First-principles data

Crystal, Symmetry, Theory, Calculated energy band gap [eV]
VTiRb2S4, #70, HSE06, 1.7